r2SCAN+rVV10 gives the (111) surface of Cs7O2I3 (Cmmm, #65) a surface formation energy of 0.26 J/m^2.